Task: estimate the GGA-PBEsol result for lead zinc tungstate in I4/m.
Answer: mean electron mass 1.46 m_e

Task: estimate the GGA-PBEsol result for cubic perovskite GeO3Ti.
Answer: mean electron mass 0.27 m_e

Q: What does r²SCAN give for Ag3Bi2KRb2 in R-3m (remark: doubtful)?
A: The mean electron mass is 0.31 m_e.

Q: What does TASK give for Cd6S7SeSn2 in P3m1?
A: The mean electron mass is 0.99 m_e.

Task: estimate the rVV10 result for C9H5N in P-1 (at 2 GPa) (remark: doubtful).
Answer: mean electron mass 2.72 m_e

Task: estimate the r²SCAN result for La2O9SiZr2 in C2/m.
Answer: mean electron mass 1.26 m_e

Q: What does DFT-LDA give for BeO in P42/mnm (-1% uniaxial strain along [100])?
A: The mean electron mass is 0.61 m_e.

Task: estimate the LMBJ result for AsCaO6Sb in P312.
Answer: mean electron mass 0.62 m_e

Task: estimate the r2SCAN+D3(BJ) result for AuClS2 in C2221 (+1% uniaxial strain along [100]) (remark: doubtful: two programs disagree under rev-vdW-DF2).
Answer: mean electron mass 0.82 m_e

Task: estimate the DFT-LDA result for RbAgC2 in P42/mmc (remark: doubtful: it relaxed to a cell whose proportions differ from the given one's by over 8%).
Answer: mean electron mass 0.33 m_e

Task: estimate the GGA-PBEsol result for CrPtF6 in P-1 (on the lattice of CuPtF6) (remark: doubtful: the gap is so narrow that the bands may be inverted).
Answer: mean electron mass 1.46 m_e

Q: What does r2SCAN+D3(BJ) give for Cl3Si in R-3 (+2.25% shear strain between [1-100] and [11-20]) (remark: doubtful)?
A: The mean electron mass is 1.42 m_e.

Q: What does GGA-PBEsol give for CsH in Pm-3m (+3% biaxial strain in the (111) plane, other dimensions held) (remark: doubtful)?
A: The mean electron mass is 0.36 m_e.

Q: What does GGA-PBEsol give for LiMgNaSe4Zr in P2/m (-0.5% uniaxial strain along [100])?
A: The mean electron mass is 0.38 m_e.

Task: estimate the PBEsol+D3 result for Ag2ZnSiS4 in Pc (+0.5% uniaxial strain along [001]).
Answer: mean electron mass 0.20 m_e

Q: What does r²SCAN give for O9Pb3SnTiZr in Cm (remark: doubtful)?
A: The mean electron mass is 0.66 m_e.